formula	space group	system	theory	remark	result
Zn7S6Se	Cm, #8	neutral v_{Zn} (site 3 of 7), relative to the pure elements, supercell of 28 atoms	optB88-vdW	doubtful: it includes the strain energy of another functional's geometry	defect formation energy 3.83 eV
InSbTe3	P2/m, #10	2D sheet, 1 monolayer	r2SCAN+D3(BJ)	-	E_f -0.19 eV/atom
RbVN2	Fd-3m, #227	neutral Va_{V}, relative to the pure elements, supercell of 32 atoms	AM05	doubtful: it includes the strain energy of another functional's geometry	defect formation energy 11.38 eV
TaPt4Zn3	P4/mmm	Ga substituting for Zn (site 2 of 2), 16.7% Ga	optB88-vdW	-	electronic DOS in a window of about ±0.4 eV centered on the Fermi energy 0.357 states/eV per atom
ordered ZnS0.5Te0.5	R3m, #160	Sb_{S} (site 1 of 2), 1-in-8 replacement	DFT-LDA	doubtful	total spin magnetic moment of the cell 0.000 μB; maximum local spin moment 0.000 μB
YSI	Pmmn, #59	2D sheet, 2-layer	rVV10	-	valence band maximum below the vacuum level 6.60 eV
Mg2FeGa3	P63/mmc, #194	neutral Mg_{Ga}, 36-atom supercell	r2SCAN meta-GGA	-	electronic DOS in a window of about ±0.4 eV centered on the Fermi energy 0.384 states/eV per atom; spin polarization near the Fermi level -31.11 %; total spin magnetic moment of the cell 11.83 μB; maximum local spin moment 2.288 μB
Ti2Ag	I4/mmm, #139	(100) facet, 5.8 Å thick film	HSE06 hybrid DFT	-	calculated band gap Eg 0.00 eV